- free-standing (001) slab of polar orthorhombic (Pca21) ZrO2 with 3 cation layers, polar axis along c, 2 H2O adsorbed on each surface and 1 H⁺ transferred from the positive to the negative surface per 27 Å² cell: r2SCAN on r2SCAN+rVV10 geometries (remark: not checked against measurements; the bare film is only metastable) energy change from the bare film (per cell, taking up H2O, negative if favorable) -8.052 eV
- isolated slab with 5 metal-atom layers built from bulk Fm-3m HfO2 in the (111) orientation, 2 O per face in a 44 Å² surface unit cell, each replaced with 2 F: one-shot HSE06 on r2SCAN+rVV10 orbitals and geometries (remark: not checked against measurements; the film left that phase as it relaxed, and what it became depends on the search; the bare film was held to its symmetry) energy change from the bare film (per O replaced by 2 F, taking up HF and giving off H2O, negative if favorable) -2.410 eV
- free-standing (001) slab of polar orthorhombic (Pca21) Hf0.5Zr0.5O2 with 6 cation layers, polar axis c, Hf and Zr in alternate planes, with 1 × (O replaced by NH) on each face per 26 Å² cell, faces named by its polarization as cut: HSE06 on r2SCAN+rVV10 geometries (remark: not checked against measurements; the film left that phase as it relaxed, and what it became depends on the search; rough, as the bare film leaves this phase) energy change from the bare film (per O replaced by NH, taking up NH3 and giving off H2O, negative if favorable) 1.097 eV